First-principles data

| Formula | Space group | Case | Functional | D(E) averaged from about 0.4 eV below to about 0.4 eV above E_F [states/eV per atom] |
|---|---|---|---|---|
| TiMo7 | P4/mmm | neutral Mo vacancy defect (site 4 of 4), calculated in a cell of 32 atoms | LDA | 0.702 |
| BaRh3Ge2 | P6/mmm | As incorporated on the Ge sublattice, 1 of 12 replaced | r2SCAN+SOC | 0.332 |
| Mg2AgGa8 | Cmmm | Sn incorporated on the Ga sublattice (site 3 of 3), 1 of 24 replaced | SOGGA | 0.358 |
| PtSSe | P-3m1 | - | rev-vdW-DF2 | 0.238 |
| V2CS2 | R-3m | As substituting for S, 1 in 14 | optB88-vdW | 0.388 |
| Ca2PtAl3 | P63/mmc | neutral antisite Al on the Pt sublattice, calculated in a cell of 36 atoms | PBEsol | 0.370 |
| LaRh2P2 | Cmme | Y incorporated on the La sublattice, 1 of 6 replaced | PBEsol | 0.505 |
| SrYNi2Ge4 | C2 | La incorporated on the Sr sublattice, 1 of 4 replaced | PBEsol | 0.420 |